- orthorhombic ZnAg₂ScF₇ (Imm2), substitutional copper impurity at the zinc site, 1 of 4 replaced: r²SCAN total spin magnetic moment of the cell 1 μB, largest atomic spin magnetic moment 0.794 μB
- C11b MoGe₂, substitutional gold impurity at the germanium site, 1 of 18 replaced: PBEsol+DMFT max. long-lived d moment (PM state) 0.129 μB, highest instantaneous on-site magnetic moment of the d electrons 1.742 μB
- rhombohedral SnAlS₂ (R3̄m): MACE-MPA-0 (machine-learned potential) heat of formation -0.75 eV/atom
- La2NbO5 (I4/m), Fe substituting for Nb, 1 in 4: HSE06 computed largest E_g near the Fermi energy 2.383 eV, computed electronic gap between occupied and empty levels 2.383 eV, total spin magnetic moment of the cell 3 μB, largest atomic spin magnetic moment 2.619 μB
- skutterudite RhP₃, neutral argon interstitial defect, simulation box of 32 atoms: HSE06 electronic DOS in a window of about ±0.4 eV centered on the Fermi energy 0.095 states/eV per atom
- chalcopyrite SnCdP₂, substitutional rhenium impurity at the tin site, 1 of 10 replaced: r²SCAN a 5.907 Å, lattice parameter c 11.55 Å, average distance from the dopant site to its 4 nearest neighbors 2.286 Å, ΔV/V (per-atom volumes) -1.265 %
- 1T-NbS₂, substitutional bismuth impurity at the sulfur site, 1 of 18 replaced: rVV10 electronic DOS in a window of about ±0.4 eV centered on the Fermi energy 0.504 states/eV per atom
- monoclinic AlCs₆Sb₃ (P2₁/m), (010)-oriented surface, slab thickness = 9.7 Å: HSE12s ionization potential 2.19 eV
- Hf5S5Se3Te2 (Cm), neutral Te-on-Se antisite (site 3 of 3), 30-atom cell: r2SCAN+D3(BJ) mean radial shift ⟨Δr⟩ of the defect's first neighbours (negative if inward) 0.042 Å, greatest distance moved by any host atom 0.046 Å
- monoclinic Ta₂HfSe₆ (C2/m), sheet, 1 ML: r2SCAN+D3(BJ) cleaving energy 0.43 J/m²
- monoclinic NbTaO₅ (P2₁/m): SCAN computed min. direct gap 3.258 eV
- rhombohedral AlTi₃N (R3̄m): HSE12 computed band gap 0.00 eV